| Crystal | Symmetry | System | Method | Remark | Specific surface energy [J/m²] |
|---|---|---|---|---|---|
| KPt₄Ge₁₂ | Im-3, #204 | (301)-oriented surface | DFT (r2SCAN) | - | 0.8 |
| PdHfTi₂S₆ | P312, #149 | (10-11)-oriented surface | DFT (r2SCAN) | - | 0.5 |
| Ga₅Al₃SiO₁₄ | R3, #146 | (01-12)-oriented surface | DFT (r2SCAN) | - | 1.5 |
| Zn2(NH2)F3 | Pmmn | (102) surface | DFT (r2SCAN) | - | 0.3 |
| YAg₈Al₄ | I4/mmm, #139 | (110)-oriented surface | DFT (r2SCAN) | - | 1.2 |
| Hf₅Si₄ | P4₁2₁2, #92 | (112)-oriented surface | DFT (r2SCAN) | - | 2.2 |
| monoclinic tungsten dioxide | P2₁/c, #14 | (010)-oriented surface | r2SCAN+U | - | 2.6 |
| TaMoN2 | P3m1 | (01-11) surface | DFT (r2SCAN) | - | 2.7 |
| Ga4Al2SbAs5 | P3m1 | (10-10) surface | r2SCAN+rVV10 | - | 0.7 |
| MgZn₂Be₃S₆ | Pna2₁, #33 | (120)-oriented surface | DFT (r2SCAN) | - | 0.6 |
| K₃LuF₆ | Ia-3, #206 | (211)-oriented surface | r2SCAN+rVV10 | perhaps lowered by a distortion | 0.6 |
| iron monoaluminide (FeAl) | P4/mmm, #123 | (102)-oriented surface | DFT (r2SCAN) | - | 2.1 |
| TiV₅C₆ | C2/m, #12 | (131)-oriented surface | DFT (r2SCAN) | - | 1.4 |
| vanadium pentoxide (V₂O₅) | P4₂/mbc, #135 | (100)-oriented surface | DFT (r2SCAN) | - | 0.1 |
| TlUVO₆ | P2₁/c, #14 | (100)-oriented surface | DFT (r2SCAN) | - | 0.2 |
| Hf₉Ta₇N₂₄ | Pm, #6 | (001)-oriented surface | DFT (r2SCAN) | - | 1.7 |